{"compound": "Si (silicon)", "system": "Fe interstitial, charge 0, spin 1, about Td symmetry, nucleus: Si with 4 Si at 2.34 to 2.38 Å and 1 Fe at 2.40 Å, 2.4 Å from the atom with the most spin, mean of 4 alike", "method": "DD-PBE0 on HSE06 geometries", "spin-up minus spin-down electron count in the atom's Voronoi cell [electrons]": 0.034}